rhombohedral In<sub>4</sub>PSb<sub>3</sub>(11-20) surface (space group No. 160), film thickness 6.7 Å / hybrid DFT (HSE06) / computed E<sub>gap</sub> 0.82 eV
W3MoSe4Te4 (space group P-6m2), Sb substituting for Mo, 1 in 4 / DFT (r2SCAN) / computed widest gap in the density of states around E<sub>F</sub> 0.381 eV / computed energy separation between the highest filled and lowest empty states 0.000 eV
CdHgMgO3 (space group Cc) / DFT (r2SCAN) / directional harmonic mean hole mass ⟨1/m<sub>h</sub>*⟩⁻¹ 0.526 m_e / excess enthalpy over a mechanical mixture of Cmc21 Hg<sub>2</sub>MgO<sub>3</sub> and Cmc21 Cd<sub>2</sub>MgO<sub>3</sub> -2.602 meV/atom
tetragonal Pt<sub>8</sub>Al(100) surface (space group No. 139), film thickness 12.4 Å / DFT (LDA) / computed E<sub>gap</sub> 0.00 eV